{"compound": "CaLaPt2Zn4", "space_group": "Amm2", "method": "r2SCAN", "density of states at the Fermi level [per eV per atom]": 0.48}
{"compound": "Ca2PdF6", "space_group": "Cmce", "method": "r2SCAN", "r²SCAN bandgap excluding SOC [eV]": 1.84}
{"compound": "Zn4O(AsO4)2", "space_group": "P2_1/c", "method": "r2SCAN", "average volume of zinc atoms by Bader partitioning [Å3]": 10.1, "average volume of arsenic atoms by Bader partitioning [Å3]": 7.3, "average volume of oxygen atoms by Bader partitioning [Å3]": 13.8}
{"compound": "Mg4RhCu", "space_group": "P4/mmm", "method": "r2SCAN", "K0 [GPa]": 67}
{"compound": "La2NiPt4Sb3", "space_group": "P-4m2", "method": "r2SCAN", "average volume of lanthanum atoms by Bader partitioning [Å3]": 22.3, "average volume of nickel atoms by Bader partitioning [Å3]": 14.3, "average volume of platinum atoms by Bader partitioning [Å3]": 23.8, "average volume of antimony atoms by Bader partitioning [Å3]": 20.7}
{"compound": "Ca8Pt2In", "space_group": "C2/m", "method": "r2SCAN", "width of the hyperbolic region [eV]": 0.00, "average interband ε₂ between 800 and 2500 nm": 32}
{"compound": "CaSc3Cu8", "space_group": "P3m1", "method": "r2SCAN", "Sc 3d PDOS per atom integrated over occupied states": 1.9, "Sc 3d-band center vs. EF (occupied states) [eV]": -1.93, "Cu 3d PDOS per atom integrated over occupied states": 9.7, "Cu 3d-band center vs. EF (occupied states) [eV]": -3.22}
{"compound": "PbTaSe2", "space_group": "P-6m2", "method": "r2SCAN", "real part of the dielectric function at 633 nm": 2.9, "absorptive part ε2 of the complex permittivity for 633 nm light": 12}